Simulation summary

We ran r2SCAN+U on Na2Ni3O7 (P63/m) and found that its ΔHf is -1.1 eV per atom.
We ran the study of a defect (r2SCAN+rVV10, along one configuration coordinate) on a tin-on-antimony substitution in ordered AlSb0.75As0.25 (P-43m) and found that its total Huang-Rhys (HR) factor of the defect centre is 4.7 and its room-temperature linewidth of the acceptor emission band is 0.22 eV.
We ran r2SCAN on Cd3GeNi2 (Fd-3m) and found that its volume per atom is 16 Å³/atom.
When the (10-12) surface of Sr2SF2 (P-3m1) is calculated with band alignment in G0W0 (on r2SCAN's bands), the E_vac − E_VBM (G0W0, lowest-energy surface) is 6.18 eV and the electron affinity χ of the lowest-energy surface from G_0W_0 is 0.68 eV.
We ran r2SCAN+rVV10 on S9Sc2Zr3 (R-3m) and found that its theoretical Eg^dir is 1.46 eV.
When Co2OsSc12Si2Sn (P-6) is calculated with r2SCAN, the G is 30 GPa and the modulus of elasticity in tension is 80 GPa.
When Ba5BeO66Ta24 (P1) (compare: mixture) is calculated with RPBE, the bandgap computed using the RPBE functional is 3.43 eV.
When a (100)-oriented AgO6RuTi surface (Cmmm) is calculated with r2SCAN, the work function Φ is 6.9 eV.